Calculated properties

oxygen vacancy in amorphous mixed In–Zn oxide, metal ratio In:Zn = 1:5, site-averaged value; DD-PBE0 + transition-state theory with r²SCAN prefactors (remark: a learned potential made the glass; not checked against measurements; only 5 of 24 sites gave a value; in r2SCAN it would probably ionise first at most sites; a larger cell would probably lower r2SCAN's barrier at most sites); log10 of the vacancy hop rate (s⁻¹), lowest-barrier hop, charge state 0, 100 °C -4.3; log10 of the vacancy hop rate (s⁻¹), lowest-barrier hop, charge state 0, 250 °C 0.9; log10 of the vacancy hop rate (s⁻¹), lowest-barrier hop, charge state 0, 400 °C 3.7
gaseous SiEtCl, name: chloro(ethyl)silicon; ωB97M-V without VV10//ωB97X-D3(BJ); permanent electric dipole moment 1.87 D
In-Ga-Zn oxide (amorphous, 3:1:1 metal atomic ratio), In atom (bonded to 6 O; 3.74 Å from the defect) at an O vacancy holding two H (charge 0; as two H on metals; the missing O was bonded to 2 In and 2 Zn; nearest metals Zn at 1.9 Å, In at 2.2 Å, Zn at 2.5 Å, In at 2.5 Å and Zn at 3.0 Å); HSE06 on r²SCAN geometries (remark: such values missed their lab check, which had only other elements; a learned potential made the glass); ¹¹⁵In quadrupolar coupling constant C_Q 188 MHz
polar orthorhombic (Pca21) HfO2 with Pr on 6.25% of the cation sites and compensating vacancies on 1.56% of the O sites, stress-free, one quasi-random Hf30Pr2O63 cell, single domain, axis 1 the long one and 3 along the polarization as counted from fluorite; HSE06 (remark: not checked against measurements); piezoelectric tensor element e33 -1.38 C m⁻²; piezoelectric tensor element e31 -1.89 C m⁻²; piezoelectric tensor element e32 -1.48 C m⁻²; piezoelectric tensor element e15 -0.37 C m⁻²; piezoelectric tensor element e24 0.48 C m⁻²
sinoite (N2OSi2), V_Si-V_N, charge +1, spin 1, about C1 symmetry, nucleus: N with 1 N at 1.40 Å and 2 Si at 1.82 to 1.95 Å, 5.05 Å from the atom with the most spin; HSE06; nitrogen-14 hyperfine interaction tensor eigenvalue closest to zero -1.36 MHz; nitrogen-14 hyperfine interaction tensor eigenvalue with the middle absolute value -1.68 MHz; A(¹⁴N) principal value (largest in magnitude) 35.8 MHz; core spin-polarisation contribution to the ¹⁴N Fermi contact term -12.3 MHz
the aqueous cleavage of the Si-N bond of Si(OSi(OH)3)(OH)2-NHSiH3 (a cluster model of nitride with silica on it) by F⁻, 3 further explicit waters, etchant at 1 mol/L, associative path; ωB97M-V/SMD//B3LYP-D4 (remark: this method missed its lab check; the change with temperature is unreliable; ωB97M-V's Si-N barriers are far below those from measured etch rates); Gibbs free energy of activation ΔG‡ at 80 °C for the greatest climb from the reactants or any previously reached minimum 70.0 kJ/mol; log10 of the pseudo-first-order Eyring rate constant per bond in s⁻¹ at 80 °C and 1 mol/L etchant 2.5
Ag3BO3 (space group R32), cell and coordinates from the r²SCAN meta-GGA; LAK + Boltzmann transport with a constant mean free path (remark: not checked against measurements; its Fermi surface is small, so slight doping could change this greatly; the lattice has imaginary phonons at 295 K in one or more functionals); transverse Lorentz-force magnetoresistance Δρ/ρ (mean over three axes, B × MFP = 100 T nm) 0.67 %; transverse Lorentz-force magnetoresistance Δρ/ρ (mean over three axes, B × MFP = 1000 T nm) 41 %; relative resistivity change from orbital motion in a longitudinal magnetic field, averaged over three axes at Bℓ = 100 T nm 0.11 %; relative resistivity change from orbital motion in a longitudinal magnetic field, averaged over three axes at Bℓ = 1000 T nm 4.9 %
interstitial H near the interface of SiO2 on the polar faces of 4H-SiC, 1.2 Å into the amorphous SiO2 from interface 1, the Si face, (0001), of 4H-SiC against SiO2, bonded to 1 C at charge +2, bonded to 1 Si at charge -1; r2SCAN (remark: one site in one model; one charge is only metastable; includes a wider rearrangement of the stack; the same calculation in HSE06 missed its lab check); +2/+1 trap level above the valence band edge of 4H-SiC -0.64 eV
gaseous Te(NH2)⁻, singlet, anion of: amidotellurium; ωB97X-D3(BJ); zero-point energy correction 0.677 eV
nitrided SiO2/Si(110), O atom (bonded to 2 Si at 1.61 to 1.68 Å with an angle of 148°; 3.4 Å from the defect's centre; 0.5 Å into the amorphous SiO2 from the interface) at a Si dangling bond (backed by three Si, a centre of the Pb family) (charge -1; 0.6 Å into the Si from the interface) in a stack; HSE06 (remark: one small model of the interface); O IAO charge (ground state) -0.90 e
loss of one Br atom from adsorbed SiBr2I to the surface, forming SiBrI* and Br*, on Si-terminated WSi2(112) in the tetragonal phase; RPBE//rev-vdW-DF2 (remark: not checked against measurements); energy of reaction with all species adsorbed separately -0.36 eV
elementary step WCl6* + Al* → WCl5* + AlCl* on W(110); RPBE//rev-vdW-DF2 (remark: a lower minimum lies just before the saddle; the saddle is mainly another motion than the bond's breaking; further bonds break past the saddle); Ea relative to separately adsorbed reactants 0.01 eV
Sn_2 on the α-cristobalite SiO2(101) surface, surface F concentration 4.9 nm⁻², unreacted on the surface; r²SCAN+rVV10 (remark: this method missed its lab check; the flat form isn't level); energy of the heaped or upright form less the flat-lying form 0.01 eV
gaseous BiBr2, name: bismuth dibromide; ωB97X-D3(BJ); zero-point energy correction 0.035 eV
the gas-phase dissociative ionization e⁻ + RhF(CO)3 → RhF(CO)2⁺ + CO + 2 e⁻; ωB97M-V//ωB97X-D3(BJ) (remark: not checked against measurements); minimum energy thermochemically required for the reaction at 0 K 10.45 eV
single Ru_Mo defect on a site 2.3 Å under the stepped (321) surface of Mo; BEEF-vdW on rescaled rev-vdW-DF2 geometries (remark: the same calculation in rev-vdW-DF2 missed its lab check on pure metals); substitution energy of Ru for Mo relative to bulk Ru and bulk Mo 0.76 eV; segregation energy relative to the equivalent site 4.0 Å below the surface (negative if this site is favored) 0.26 eV
polar Pca2₁ phase of ZrO2 with 6.25 cat.% In and 6.25 cat.% Ta, fully relaxed, one Zr28In2Ta2O64 SQS, uniform switching through the tetragonal P4_2/nmc structure; r2SCAN (remark: the same calculation in r2SCAN+rVV10 missed its lab check; real films switch at far lower fields); intrinsic coercive field from the maximum slope of the switching path, forward 8.8 MV/cm; intrinsic coercive field from the maximum slope of the switching path, backward 10.6 MV/cm
tetragonal P42/nmc Hf0.5Zr0.5O2 with Ce substituting 6.25% of the cations, in-plane cell vectors of the polar phase's (001) plane scaled by -3% biaxial strain, own orientation of lowest energy, one special quasi-random Hf15Zr15Ce2O64 cell; r2SCAN (remark: the same calculation in r2SCAN+rVV10 missed its lab check); mean static dielectric constant at fixed strain 53.6; out-of-plane static k value at fixed strain (4-fold axis perpendicular to the film plane) 18.6; lowest principal static dielectric constant at constant strain 18.6; middle eigenvalue of the static dielectric tensor at fixed strain 60.4; highest principal static relative permittivity at constant strain 81.8
pseudomorphic V on Ti(0001); RPBE (remark: the same calculation in r2SCAN+rVV10 missed its lab check on wetting; the slab's magnetism may be an artefact); differential formation energy per atom of monolayer 3 (reference: unstrained bulk metal) 0.25 eV
amorphous In-Zn oxide (In:Zn = 1:3), Zn atom (neighbours O at 1.94, 1.99, 2.01 and 2.09 Å; H at 2.18 Å; nearest metal Zn at 2.69 Å; 2.18 Å from the defect) at interstitial H (charge 0; as H on metal; nearest metals Zn at 1.9 Å, Zn at 2.2 Å, Zn at 2.7 Å, Zn at 2.7 Å and Zn at 2.9 Å); LAK on r²SCAN geometries (remark: a learned potential made the glass; this form is never the stable one in HSE06); spin-up minus spin-down s-electron count in the atomic PAW sphere -0.006 electrons; spin-up minus spin-down p occupancy of the atom's PAW sphere -0.005 electrons; nd↑ − nd↓ in the atom's PAW sphere 0.013 electrons
gaseous WI6, name: tungsten hexaiodide; binary-encounter-Bethe (BEB) theory on Hartree-Fock orbitals with an ωB97M-V threshold (remark: not checked against measurements; Hartree-Fock's electronic state may differ from DFT's); electron collisional ionisation rate coefficient in a Maxwellian plasma with kT_e = 2 eV 2.4e-15 m³/s; electron collisional ionisation rate coefficient in a Maxwellian plasma with kT_e = 3 eV 1.6e-14 m³/s; electron collisional ionisation rate coefficient in a Maxwellian plasma with kT_e = 5 eV 8.1e-14 m³/s; electron collisional ionisation rate coefficient in a Maxwellian plasma with kT_e = 10 eV 3.3e-13 m³/s
amorphous gallium-zinc oxide (2:1 Ga:Zn), Ga atom (neighbours O at 1.82, 1.83, 1.84 and 1.90 Å; nearest metal Ga at 3.05 Å; 4.78 Å from the defect) at an O vacancy holding one H (charge 0; as H on metal; the missing O was bonded to 3 Ga; nearest metals Ga at 1.6 Å, Ga at 1.9 Å, Ga at 2.1 Å, Ga at 3.6 Å and Ga at 3.6 Å); HSE06 on r²SCAN geometries (remark: a learned potential made the glass; this form is never the stable one in HSE06); spin-up minus spin-down s-electron count in the atomic PAW sphere 0.003 electrons; spin-up minus spin-down p occupancy of the atom's PAW sphere 0.002 electrons; nd↑ − nd↓ in the atom's PAW sphere 0.001 electrons
SiTa2 (space group I4/mcm); r²SCAN + SOC + Boltzmann transport (remark: the same calculation in r2SCAN missed its lab check); electrical resistivity due to phonon scattering at 295 K, current along a 45.2 μΩ-cm; electrical resistivity due to phonon scattering at 295 K, current along c 29.2 μΩ-cm; direction-averaged phonon-limited resistivity at 295 K 38.3 μΩ-cm
amorphous In-Ga-Zn oxide (In:Ga:Zn = 1:2:1), O atom (bonded to 1 In, 1 Ga and 2 Zn at 1.91 to 2.27 Å), defect-free, quenched sample 3; LAK on r²SCAN geometries (remark: such values missed their lab check; a learned potential made the glass); ¹⁷O QCC (C_Q) 3.33 MHz